DFT results

Crystal	Symmetry	Case	Method	Nearest-neighbour Sn–S distance, charge state +2 [Å]	Sn dopant offset from the lattice site at q = +2 [Å]
zinc blende ZnS	#216	tin dopant on a zinc site (Sn<sub>Zn</sub>)	DFT-r2SCAN	2.39	0.03